DFT results

According to HSE06 on r2SCAN geometries, an O vacancy holding two H (charge +1; as two H on metals; the missing O was bonded to 1 Ga and 2 Zn; nearest metals Zn at 1.7 Å, Zn at 2.6 Å, Ga at 3.5 Å, Zn at 3.5 Å and Zn at 3.5 Å) in InGaZnO₄ with an amorphous structure (remark: not checked against measurements; a learned potential made the glass; this form is never the stable one in HSE06) has a standard deviation of the whole ESR pattern from In, Ga and H hyperfine splittings of 16.1 mT, a standard deviation of the whole ESR pattern from In, Ga and H hyperfine splittings (without the nucleus that adds most) of 8.9 mT and a participation ratio of the spin (as a share of a cell of about 170 atoms) of 0.033.